GGA-PBEsol predicts that strontium dialuminate (SrAl4O7) (No. 15) (+2% biaxial strain in the (001) plane, other dimensions held) (remark: without LO-TO splitting) has a highest Γ-point phonon frequency of 904 cm^-1.

SevenNet-0 (machine-learned potential) predicts that SnIrRhHf (No. 216) (remark: without LO-TO splitting) has a highest Γ-point phonon frequency of 128 cm^-1.

GGA-PBEsol predicts that ZnK2SiS4 (No. 82) (remark: without LO-TO splitting) has a highest Γ-point phonon frequency of 503 cm^-1.

r²SCAN predicts that Sn2Cd2AsSb3 (No. 5) (remark: without LO-TO splitting) has a highest Γ-point phonon frequency of 207 cm^-1.